DFT results

F6 Ge1 Li1 Rb1 (11-20) surface (space group #149), 5.2 Å thick film / HISS+SOC / electron affinity χ 1.99 eV
CaPb2O2Cl2, neutral O vacancy in a sheet, 35-atom cell / r2SCAN+rVV10 / electron affinity χ 2.99 eV